Compound	Symmetry	Method	Result
Y6P5Te	C2/m	r2SCAN meta-GGA	plasma frequency 3.22 eV; rms Fermi velocity 7.47 ×10⁵ m/s; resistivity times mean free path 36.0 ×10⁻¹⁶ Ω m²; lowest plasma frequency 3.11 eV; highest plasma frequency 3.34 eV; resistivity times mean free path along best axis 33.1 ×10⁻¹⁶ Ω m²
Pd3Cu2Ga4	C2/m	r2SCAN meta-GGA	plasma frequency 5.71 eV; rms Fermi velocity 7.62 ×10⁵ m/s; resistivity times mean free path 12.0 ×10⁻¹⁶ Ω m²; lowest plasma frequency 5.00 eV; highest plasma frequency 6.14 eV; resistivity times mean free path along best axis 10.6 ×10⁻¹⁶ Ω m²
TaNi7Pt4	P-1	r2SCAN meta-GGA	plasma frequency 3.81 eV; rms Fermi velocity 2.92 ×10⁵ m/s; resistivity times mean free path 11.9 ×10⁻¹⁶ Ω m²; lowest plasma frequency 3.35 eV; highest plasma frequency 4.16 eV; resistivity times mean free path along best axis 10.2 ×10⁻¹⁶ Ω m²
MnRhPdPt	Pmmm	r2SCAN meta-GGA	plasma frequency 5.44 eV; rms Fermi velocity 4.46 ×10⁵ m/s; resistivity times mean free path 7.97 ×10⁻¹⁶ Ω m²; lowest plasma frequency 5.25 eV; highest plasma frequency 5.68 eV; resistivity times mean free path along best axis 7.66 ×10⁻¹⁶ Ω m²
Pt6Cu5In	P2/m	r2SCAN meta-GGA	plasma frequency 6.06 eV; rms Fermi velocity 6.96 ×10⁵ m/s; resistivity times mean free path 9.80 ×10⁻¹⁶ Ω m²; lowest plasma frequency 5.85 eV; highest plasma frequency 6.30 eV; resistivity times mean free path along best axis 9.11 ×10⁻¹⁶ Ω m²
YNi2Sn	Pmma	r2SCAN meta-GGA	plasma frequency 3.89 eV; rms Fermi velocity 4.17 ×10⁵ m/s; resistivity times mean free path 14.6 ×10⁻¹⁶ Ω m²; lowest plasma frequency 3.25 eV; highest plasma frequency 4.46 eV; resistivity times mean free path along best axis 10.9 ×10⁻¹⁶ Ω m²
Sc6InP2Se3	C2/m	r2SCAN meta-GGA	plasma frequency 2.85 eV; rms Fermi velocity 4.30 ×10⁵ m/s; resistivity times mean free path 27.5 ×10⁻¹⁶ Ω m²; lowest plasma frequency 2.42 eV; highest plasma frequency 3.08 eV; resistivity times mean free path along best axis 23.7 ×10⁻¹⁶ Ω m²
MgTiPtZn	F-43m	r2SCAN meta-GGA	plasma frequency 2.63 eV; rms Fermi velocity 2.65 ×10⁵ m/s; resistivity times mean free path 23.1 ×10⁻¹⁶ Ω m²
YbV4O8	P21/c	r2SCAN+U	plasma frequency 0.16 eV; rms Fermi velocity 0.24 ×10⁵ m/s; resistivity times mean free path 560 ×10⁻¹⁶ Ω m²; lowest plasma frequency 0.15 eV; highest plasma frequency 0.17 eV; resistivity times mean free path along best axis 553 ×10⁻¹⁶ Ω m²
Y3Zn	Immm	r2SCAN meta-GGA	plasma frequency 2.82 eV; rms Fermi velocity 2.92 ×10⁵ m/s; resistivity times mean free path 20.1 ×10⁻¹⁶ Ω m²; lowest plasma frequency 2.39 eV; highest plasma frequency 3.29 eV; resistivity times mean free path along best axis 17.0 ×10⁻¹⁶ Ω m²
Fe5Ga	Cmmm	r2SCAN meta-GGA	plasma frequency 5.46 eV; rms Fermi velocity 5.22 ×10⁵ m/s; resistivity times mean free path 10.9 ×10⁻¹⁶ Ω m²; lowest plasma frequency 5.30 eV; highest plasma frequency 5.72 eV; resistivity times mean free path along best axis 8.78 ×10⁻¹⁶ Ω m²
CaAl4	I4/mmm	r2SCAN meta-GGA	plasma frequency 4.45 eV; rms Fermi velocity 7.61 ×10⁵ m/s; resistivity times mean free path 20.6 ×10⁻¹⁶ Ω m²; lowest plasma frequency 2.84 eV; highest plasma frequency 5.06 eV; resistivity times mean free path along best axis 16.7 ×10⁻¹⁶ Ω m²
Au8GaAl2	C2/m	r2SCAN meta-GGA	plasma frequency 5.61 eV; rms Fermi velocity 9.99 ×10⁵ m/s; resistivity times mean free path 16.3 ×10⁻¹⁶ Ω m²; lowest plasma frequency 4.96 eV; highest plasma frequency 5.96 eV; resistivity times mean free path along best axis 14.5 ×10⁻¹⁶ Ω m²
Ag3AmSe3	R-3	r2SCAN meta-GGA	plasma frequency 1.15 eV; rms Fermi velocity 1.67 ×10⁵ m/s; resistivity times mean free path 67.0 ×10⁻¹⁶ Ω m²; lowest plasma frequency 1.03 eV; highest plasma frequency 1.36 eV; resistivity times mean free path along best axis 49.3 ×10⁻¹⁶ Ω m²
Zr4IrC2	Cmcm	r2SCAN meta-GGA	plasma frequency 2.77 eV; rms Fermi velocity 3.80 ×10⁵ m/s; resistivity times mean free path 26.8 ×10⁻¹⁶ Ω m²; lowest plasma frequency 1.80 eV; highest plasma frequency 4.07 eV; resistivity times mean free path along best axis 14.1 ×10⁻¹⁶ Ω m²
Ni5Pt6As	Immm	r2SCAN meta-GGA	plasma frequency 3.98 eV; rms Fermi velocity 3.06 ×10⁵ m/s; resistivity times mean free path 12.6 ×10⁻¹⁶ Ω m²; lowest plasma frequency 3.69 eV; highest plasma frequency 4.43 eV; resistivity times mean free path along best axis 11.7 ×10⁻¹⁶ Ω m²
Mg5PdAu2Sn2	P4/mbm	r2SCAN meta-GGA	plasma frequency 5.43 eV; rms Fermi velocity 8.71 ×10⁵ m/s; resistivity times mean free path 15.8 ×10⁻¹⁶ Ω m²; lowest plasma frequency 4.93 eV; highest plasma frequency 6.31 eV; resistivity times mean free path along best axis 11.8 ×10⁻¹⁶ Ω m²
Y2Au5Zn5	Pmmm	r2SCAN meta-GGA	plasma frequency 4.79 eV; rms Fermi velocity 6.02 ×10⁵ m/s; resistivity times mean free path 14.9 ×10⁻¹⁶ Ω m²; lowest plasma frequency 3.98 eV; highest plasma frequency 5.88 eV; resistivity times mean free path along best axis 11.1 ×10⁻¹⁶ Ω m²
Y8PtAs3Te4	R-3m	r2SCAN+rVV10	plasma frequency 2.13 eV; rms Fermi velocity 3.52 ×10⁵ m/s; resistivity times mean free path 41.6 ×10⁻¹⁶ Ω m²; lowest plasma frequency 2.08 eV; highest plasma frequency 2.23 eV; resistivity times mean free path along best axis 37.3 ×10⁻¹⁶ Ω m²
Zr2NiSi	P21/m	r2SCAN meta-GGA	plasma frequency 3.22 eV; rms Fermi velocity 2.98 ×10⁵ m/s; resistivity times mean free path 15.2 ×10⁻¹⁶ Ω m²; lowest plasma frequency 2.55 eV; highest plasma frequency 3.90 eV; resistivity times mean free path along best axis 10.9 ×10⁻¹⁶ Ω m²
Mg3RhAl3Ge2	P-62m	r2SCAN meta-GGA	plasma frequency 5.31 eV; rms Fermi velocity 6.82 ×10⁵ m/s; resistivity times mean free path 12.7 ×10⁻¹⁶ Ω m²; lowest plasma frequency 5.11 eV; highest plasma frequency 5.68 eV; resistivity times mean free path along best axis 11.8 ×10⁻¹⁶ Ω m²
La6CoRuSn2	I4/mmm	r2SCAN meta-GGA	plasma frequency 3.82 eV; rms Fermi velocity 5.35 ×10⁵ m/s; resistivity times mean free path 19.0 ×10⁻¹⁶ Ω m²; lowest plasma frequency 3.72 eV; highest plasma frequency 3.87 eV; resistivity times mean free path along best axis 18.8 ×10⁻¹⁶ Ω m²
Ac4Ni3FeO12	P-1	r2SCAN+U	plasma frequency 2.56 eV; rms Fermi velocity 5.55 ×10⁵ m/s; resistivity times mean free path 44.0 ×10⁻¹⁶ Ω m²; lowest plasma frequency 2.10 eV; highest plasma frequency 2.76 eV; resistivity times mean free path along best axis 39.7 ×10⁻¹⁶ Ω m²
SrZnC	C2/m	r2SCAN meta-GGA	plasma frequency 4.18 eV; rms Fermi velocity 6.13 ×10⁵ m/s; resistivity times mean free path 20.3 ×10⁻¹⁶ Ω m²; lowest plasma frequency 0.94 eV; highest plasma frequency 5.20 eV; resistivity times mean free path along best axis 13.4 ×10⁻¹⁶ Ω m²
LiNi4Al3	P4/mmm	r2SCAN meta-GGA	plasma frequency 6.03 eV; rms Fermi velocity 6.30 ×10⁵ m/s; resistivity times mean free path 8.77 ×10⁻¹⁶ Ω m²; lowest plasma frequency 6.00 eV; highest plasma frequency 6.08 eV; resistivity times mean free path along best axis 8.68 ×10⁻¹⁶ Ω m²
W2Rh5Pt5	C2/m	r2SCAN meta-GGA	plasma frequency 3.34 eV; rms Fermi velocity 2.86 ×10⁵ m/s; resistivity times mean free path 13.8 ×10⁻¹⁶ Ω m²; lowest plasma frequency 2.95 eV; highest plasma frequency 3.72 eV; resistivity times mean free path along best axis 10.9 ×10⁻¹⁶ Ω m²
Mn7GaN2	P4/mmm	r2SCAN meta-GGA	plasma frequency 2.71 eV; rms Fermi velocity 2.79 ×10⁵ m/s; resistivity times mean free path 21.3 ×10⁻¹⁶ Ω m²; lowest plasma frequency 2.05 eV; highest plasma frequency 2.99 eV; resistivity times mean free path along best axis 17.4 ×10⁻¹⁶ Ω m²
La8Rh3IrAu4	R-3m	r2SCAN meta-GGA	plasma frequency 3.34 eV; rms Fermi velocity 5.06 ×10⁵ m/s; resistivity times mean free path 24.0 ×10⁻¹⁶ Ω m²; lowest plasma frequency 3.16 eV; highest plasma frequency 3.69 eV; resistivity times mean free path along best axis 19.5 ×10⁻¹⁶ Ω m²
ScPd2In7	I4/mmm	r2SCAN meta-GGA	plasma frequency 5.06 eV; rms Fermi velocity 8.33 ×10⁵ m/s; resistivity times mean free path 17.5 ×10⁻¹⁶ Ω m²; lowest plasma frequency 3.99 eV; highest plasma frequency 5.52 eV; resistivity times mean free path along best axis 14.9 ×10⁻¹⁶ Ω m²
Cr3Ni	Cmmm	r2SCAN meta-GGA	plasma frequency 2.76 eV; rms Fermi velocity 2.23 ×10⁵ m/s; resistivity times mean free path 16.3 ×10⁻¹⁶ Ω m²; lowest plasma frequency 2.29 eV; highest plasma frequency 3.31 eV; resistivity times mean free path along best axis 11.4 ×10⁻¹⁶ Ω m²
Sr6Sn2ON	Fm-3m	r2SCAN+rVV10	plasma frequency 2.50 eV; rms Fermi velocity 3.58 ×10⁵ m/s; resistivity times mean free path 33.0 ×10⁻¹⁶ Ω m²
TaPd3Au	C2/m	r2SCAN meta-GGA	plasma frequency 3.24 eV; rms Fermi velocity 3.99 ×10⁵ m/s; resistivity times mean free path 21.0 ×10⁻¹⁶ Ω m²; lowest plasma frequency 2.36 eV; highest plasma frequency 3.99 eV; resistivity times mean free path along best axis 14.7 ×10⁻¹⁶ Ω m²